At the DFT-PBEsol level, the (100) surface of Ta3Mo5 (space group I4mm) (11.2 Å film) shows a surface energy of 3.06 J/m2. At the r2SCAN+D3(BJ) level, a sheet of ordered Hf0.5Zr0.5SeTe (space group Pm) (thickness of 4 layers) (remark: doubtful: the gap is so narrow that the bands may be crossed or inverted) shows a theoretical band gap of 0.02 eV. According to DFT-PBEsol, the (100) surface of NbVN2 (space group Imm2) (7.1 Å film) has a magnetic moment of 0.19 μB/atom. At the DFT-PBEsol level, an In dopant on a Ga site (next to 2 As and 2 Se) in AgGa3As2Se2 (space group P-4m2) (site fraction 1/12) shows a substitution energy of 0.24 eV. According to HISS, the disodium peroxide (010) surface (space group Immm) (19.4 Å thick film) has an ionization potential of 5.45 eV. According to hybrid DFT (HSE06), a Zn dopant on a Pd site (next to 12 Cu) in Pd3Cu7 (space group P-1) (site fraction 1/9) has a density of states within about 0.4 eV of the Fermi level of 0.220 states/eV per atom. At the DFT-PBEsol level, BaGe6 (space group P2_1/m) shows a density of states within about 0.4 eV of the Fermi level of 0.315 states/eV per atom. At the DFT (r2SCAN) level, a neutral Y monovacancy (site 3 of 3) in ordered Y3Ta0.5Nb0.5O7 (space group C2/m) (calculated in a cell of 44 atoms) shows a net spin moment of the cell of 3 μB and a largest spin moment on one atom of 0.823 μB.